Calculated properties

P on Si's site with added H near the interface of pseudomorphic Si0.5Ge0.5 on Si(001), 3.4 Å into the Si from interface 1 by HISS (remark: one site in one model; shallow levels aren't counted; the passivant doesn't stay bonded at the defect; its depth differs with its charge) → energetically favoured charge state with EF at the top of the Si₀.₅Ge₀.₅ valence band 2 e, q (EF at Si₀.₅Ge₀.₅ CBM) 0.00 e
a Si vacancy near the interface of SiO2 on relaxed Si0.5Ge0.5(001), 4.9 Å into the Si0.5Ge0.5 from interface 2, at a site bonded to 2 Ge + 2 Si by HISS (remark: one site in one model; shallow levels aren't counted; the defect moves or rebonds away from this site; its rebonding leaves an atom further out short of a bond) → energetically favoured charge state with EF at the top of the Si₀.₅Ge₀.₅ valence band 0.00 e, q (EF at Si₀.₅Ge₀.₅ CBM) -2 e